Computed values

compound, space group, method, result
Ca3Ir4Sn4, I-43m, r²SCAN, unscreened Drude plasma energy 2.14 eV; lowest plasmon excitation energy 12.30 eV; fraction of incident sunlight absorbed by an opaque specimen 53 %; visible transmittance T_vis at a film thickness of 10 nm 35 %; avg. Im ε_inter for λ from 800 to 2500 nm 24
Ag2Cu2Cl7, C2/m, r2SCAN+rVV10, theoretical bandgap 0.00 eV
Cr2VTe4, C2/m, r²SCAN, magnitude of C_Q(V) 1.69 MHz; highest-frequency V NQR line 0.363 MHz
Cs2TlScBr6, R-3, r2SCAN+rVV10, volume 37.2 Å³ per atom
LiTlPu2Te4, Cm, r2SCAN+rVV10, distance to the convex hull 31 meV per atom; cohesive energy per atom 3.83 eV per atom; calculated density 7.59 g/cc; DFT+SOC formation energy -1.108 eV per atom
CsIrGe, P4/nmm, r2SCAN+rVV10, volume 35.2 Å³ per atom
Y2Ir2Ga, Immm, r²SCAN, wavelength of the reflectance dip 500 nm; R_min at the reflectivity dip 39 %
ScMg4Zr, Pmmm, r²SCAN, principal component of the electric field gradient at the scandium site -3.43 ×10²¹ V/m²; electric field gradient asymmetry η at the scandium nucleus 0.21; magnitude of C_Q(Sc) 18.2 MHz; highest-frequency Sc NQR line 3.89 MHz; principal component of the electric field gradient at the zirconium site -5.62 ×10²¹ V/m²; electric field gradient asymmetry η at the zirconium nucleus 0.18
Ti3Fe2Co, P4/mmm, r²SCAN, Fe magnetic moment 1.25 μ_B; Co magnetic moment 1.30 μ_B
Sr2InRh3O8, R3m, r²SCAN, formation energy from the elements -1.67 eV per atom
BaFe2Nb2O9, Fmm2, HSE06, theoretical bandgap 2.63 eV
MnTaWO6, P4_2nm, r2SCAN+U, O 2p orbital occupancy per atom 5.0; mean energy of the filled oxygen 2p states measured from the valence band edge -4.24 eV
RuIr3O8, Immm, r²SCAN, μ_0M_s 0.048 T; Fermi-level spin polarization 9 %
C16H16, P2_1/c, r2SCAN+rVV10, minimum carbon–hydrogen bond distance d_min 1.09 Å; C–C nearest-neighbor distance 1.38 Å
Ca2RhPuO6, P21/c, r2SCAN+U, Pu spin moment magnitude (with SOC) 2.69 μ_B; total spin mag. moment incl. SO coupling 2.86 μB per formula unit
La2HfRh3As4, P-4m2, r²SCAN, "La 5d orbital occupancy per atom 2.1; lanthanum 5d band centre (filled states only, Fermi level at zero) -2.86 eV; La 4f orbital occupancy per atom 0.2; lanthanum 4f band centre (filled states only, Fermi level at zero) -1.84 eV; Hf 5d orbital occupancy per atom 3.0; hafnium 5d band centre (filled states only, Fermi level at zero) -2.64 eV"
CaAu12, I4/mmm, r²SCAN, elastic stiffness constant C11 174 GPa; elastic stiffness constant C12 107 GPa; elastic stiffness constant C13 114 GPa; elastic stiffness constant C33 123 GPa; elastic stiffness constant C44 25.6 GPa; elastic stiffness constant C66 11.2 GPa
C8H16N2O4, P2_1/c, r2SCAN+rVV10, volume 7.9 Å³ per atom
Sc2MoRu3, Cmmm, r²SCAN, unscreened plasma frequency 4.37 eV; RMS Fermi velocity 5.60 ×10⁵ m/s; λ × ρ_0 15.3 ×10⁻¹⁶ Ω m²; smallest intraband plasma frequency 3.20 eV; maximum Drude plasma frequency 5.10 eV; product of bulk resistivity and mean free path (ρ_0λ) along the optimal axis 11.1 ×10⁻¹⁶ Ω m²
Mo2Te3Se, P-6m2, r2SCAN+rVV10, shear modulus 30.9 GPa; Young's modulus 74.5 GPa; Poisson's ratio ν 0.20; calculated density 7.44 g/cc; modulus of hydrostatic compression 34.8 GPa; universal anisotropy factor A_U 2.3
TiCo4Si2, P4_2/mnm, r²SCAN, d ln M/d ln V 1.55; modulus of hydrostatic compression 185 GPa
CaIr6Ga12, R-3m, r²SCAN, minimum iridium–gallium bond distance d_min 2.51 Å; minimum calcium–gallium bond distance d_min 3.24 Å
Mg2SnSiP4, I-4, r2SCAN+SOC, valence-band split-off energy 0.069 eV; hole-band spin splitting 0.00 meV; spin splitting Δ_CB 0.00 meV
Ba3SnNb2O9, P-3m1, r²SCAN, Ba 5p orbital occupancy per atom 5.9; mean energy of the filled barium 5p states measured from the valence band edge -13.11 eV; Sn 5s orbital occupancy per atom 1.7; mean energy of the filled tin 5s states measured from the valence band edge -4.63 eV; Sn 5p orbital occupancy per atom 1.0; mean energy of the filled tin 5p states measured from the valence band edge -5.51 eV